1. Ta(NtBu)(NEt2)3 adsorbed on bare TiN(111), ending in Ti, coverage 0.68 per nm², intact: rev-vdW-DF2 (remark: the same calculation in r2SCAN+rVV10 missed its lab check; may include a change of the slab's magnetic state; at best metastable, as a reacted form is lower in r2SCAN+rVV10) Ead (negative values indicate attraction to the surface) -3.19 eV